Simulation summary

## Ag9Li in P4/mmm, on the lattice of Ag9Cu
PET-OMat-S (machine-learned potential) results
minimum optical phonon frequency ω_min at the Γ point (imaginary modes negative): 30.74 cm^-1

## LaLi4Ag2 in I4/mmm
SCAN results
density of electronic states g(E) within roughly 0.2 eV on either side of the Fermi level: 0.562 states/eV per atom

## Ta2W2Ru in C2/m
PBEsol results
minimum optical phonon frequency ω_min at the Γ point (imaginary modes negative): 113.6 cm^-1

## BaScSn in P4/nmm
LDA results
atomic volume: 31.6 Å³ per atom